compound & symmetry & system & method & remark & ΔV/V [%] \\
\hline
sodium lanthanum titanate & P4/mmm & 2.5 GPa & DFT (r2SCAN) & - & -1.244 \\
tetragonal CHN & I4mm & at 1 GPa & HSE06+D3 & - & -11.14 \\
K$_2$MgCoH$_6$ & P-3m1 & 5 GPa & DFT (r2SCAN) & - & -15.18 \\
Ag$_2$S$_3$ & R-3m & 5 GPa & r²SCAN+D3(BJ) & - & -4.572 \\
TaMoSi$_2$C$_4$ & P3m1 & 2 GPa & DFT (r2SCAN) & - & -0.892 \\
Fe3Sn2 & R-3m & at 1.5 GPa & DFT-PBEsol & - & -1.247 \\
Fe$_2$Pd$_9$Bi & I4/mmm & 7.5 GPa & DFT-PBEsol & not the ground state & -3.677 \\
Ca$_3$In$_2$O$_6$ & I4/mmm & 6 GPa & DFT (r2SCAN) & - & -4.638 \\
SnCl$_2$F & I4/mmm & 6 GPa & hybrid DFT (HSE06) & - & -11.66 \\
Cs$_2$NaSbO$_4$ & I-4 & 1 GPa & hybrid DFT (HSE06) & - & -3.299 \\
Mn$_7$Pd$_9$ & I4/mmm & 3 GPa & DFT (r2SCAN) & not the ground state & -1.934 \\
MgAl2SnO6 & P-3m1 & at 6 GPa & HSE06+D3 & - & -7.200 \\
SnGe$_5$ & Cm & 2 GPa & DFT (r2SCAN) & doubtful: the cell may not be fully relaxed & -3.080 \\
Ni$_2$MnGa & I4/mmm & 15 GPa & DFT-PBEsol & - & -6.703 \\
Hf$_3$Zr$_6$Ti$_3$Fe$_2$Se$_4$ & P31m & 1.5 GPa & DFT (r2SCAN) & - & -1.114 \\
TiPd$_2$ & I4/mmm & 5 GPa & DFT (r2SCAN) & - & -2.615 \\
BaAgAlF$_6$ & P312 & 3 GPa & DFT (r2SCAN) & - & -5.034 \\
SiBi$_4$Te$_7$ & P-3m1 & 8 GPa & r²SCAN+rVV10 & - & -14.04 \\
diiron carbide & I4/mcm & 12 GPa & DFT-PBEsol & - & -4.004 \\
CoAuSn & I4/mmm & 12 GPa & DFT (r2SCAN) & - & -7.159 \\
Si4CSn3 & R3m & at 2 GPa & DFT (r2SCAN) & - & -2.663 \\
Be2Zn3S5 & R3m & at 2.5 GPa & DFT (r2SCAN) & - & -2.734 \\
CO2 & P42/mnm & at 4 GPa & r²SCAN+rVV10 & doubtful & -17.45 \\
TiCo$_4$Al$_3$ & I4/mmm & 9 GPa & DFT (r2SCAN) & - & -4.280 \\
zinc thiogallate & P-3m1 & 2 GPa & HSE06+D3 & - & -5.346 \\
HfZr2SiC4 & P3m1 & at 2.5 GPa & hybrid DFT (HSE06) & - & -1.490 \\
Pb3Hg2S4Te & R3m & at 2 GPa & DFT (r2SCAN) & - & -3.128 \\
BaAg$_2$As$_2$ & I4/mmm & 1 GPa & DFT (r2SCAN) & - & -1.515 \\
SrAg$_6$As$_2$ & P4/mmm & 3 GPa & DFT (r2SCAN) & - & -3.560 \\
Cu$_2$NiSn & R3m & 5 GPa & DFT (r2SCAN) & - & -3.134 \\
LaCuSb2O7Cl & P4/mmm & at 12 GPa & DFT (r2SCAN) & - & -7.148 \\
cinnabar (mercuric sulfide) & - & 1 GPa & HSE06+D3 & - & -5.737 \\